Simulation summary

When orthorhombic Hf4CN3 in Cmmm is calculated with LDA+SOC, the computed band gap is 0.00 eV.